First-principles data

| formula | space group | case | functional | result | experimental value |
|---|---|---|---|---|---|
| Cu2ZrBr6 | R-3 | - | r²SCAN+D4, averaged at 300 K | average hole effective mass 2.46 m_0 | - |
| KBa4B3N6 | Im-3m | - | r²SCAN | V/N 18.6 Å3/atom | - |
| SnS2 | Fd-3m | - | r²SCAN+rVV10 | calculated density 4.36 g cm⁻³; E_hull (compound itself excluded from the hull) -84 meV atom⁻¹; cohesive energy of the solid 3.73 eV per atom | SnS2 (P-3m1): cohesive energy = 3.49 eV per atom (heats of formation); SnS2 (α): density = 4.5 g/cm³ |
| perovskite potassium magnesium hydride | - | carriers: holes | full matrix elements in PBEsol, on HSE06's bands | μp (full-matrix-element calculation) 200 cm²/Vs | - |